When CaO (Pm-3m) is calculated with HSE06 (remark: doubtful: it includes the strain energy of another functional's geometry), the formation energy per atom is -2.50 eV per atom. As measured, CaO (cubic, Fm-3m) has a formation enthalpy of -635.5 kJ/mol (293 K).